First-principles data

With r²SCAN with semicore states, we obtain for an In atom (bonded to 5 O at 2.03 to 2.30 Å) in low-density a-InGaZnO4 (ρ = 4.75 g/cm³) (quenched sample no. 1, free of defects) (remark: such values missed their lab check, which had only other elements; a learned potential made the glass) a quadrupole coupling C_Q of ¹¹⁵In of -334 MHz.
Calculations on an In atom (bonded to 5 O; 3.99 Å from the defect) at an O vacancy holding one H (charge +1; as H on metal; the missing O was bonded to 3 In; nearest metals In at 1.9 Å, In at 2.0 Å, In at 2.9 Å, In at 3.6 Å and In at 3.7 Å) in a-In2O3 with LAK on r²SCAN geometries (remark: such values missed their lab check, which had only other elements; a learned potential made the glass) yield a quadrupole coupling C_Q of ¹¹⁵In of 230 MHz.